DFT results

At the DFT (r2SCAN) level, orthorhombic Ir₄ZnB₃ (Pmmm, orthorhombic) shows a theoretical density of 15.66 g/cm3, an E$_{compound}$ − E$_{competing}$ phases of 3 meV per atom, an energy of cohesion of 6.37 eV/atom and a density of states at the Fermi level of 0.27 per eV per atom.

According to DFT-PBEsol, LiNi$_{2}$Be (Fm$\bar{3}$m, #225) has a theoretical density of 5.98 g/cm3 and a density of states at the Fermi level of 0.33 per eV per atom.

At the DFT-PBEsol level, Na$_{3}$H(OH)$_{2}$ (Imm2, #44) shows a theoretical density of 1.95 g/cm3.

At the r²SCAN+rVV10 level, RbAsSe$_{2}$ (P$\bar{1}$, #2) shows a theoretical density of 4.17 g/cm3 and an energy of cohesion of 3.02 eV/atom.

According to r²SCAN+rVV10, Cu$_{2}$HgSe$_{2}$ (P$\bar{4}$m2, #115) has a theoretical density of 7.61 g/cm3, an E$_{compound}$ − E$_{competing}$ phases of 107 meV per atom, an energy of cohesion of 2.97 eV/atom and a density of states at the Fermi level of 0.21 per eV per atom.

In experiments on CrF3 (R-3c), the density is 3.8 g/cm³ (rhombohedral) and the cohesive energy is 4.35 eV per atom (heats of formation). According to r²SCAN+rVV10, CrF$_{3}$ (R$\bar{3}$c, #167) has a theoretical density of 4.01 g/cm3 and an energy of cohesion of 4.73 eV/atom.

According to r²SCAN+rVV10, ZnAu$_{2}$Cl$_{4}$ (P4$_{2}$/nnm, #134) has a theoretical density of 5.69 g/cm3, an E$_{compound}$ − E$_{competing}$ phases of 94 meV per atom and an energy of cohesion of 2.78 eV/atom.

At the DFT (r2SCAN) level, CsNaAs2 (P212121) shows a theoretical density of 3.80 g/cm3, an E$_{compound}$ − E$_{competing}$ phases of 6 meV per atom and an energy of cohesion of 2.44 eV/atom.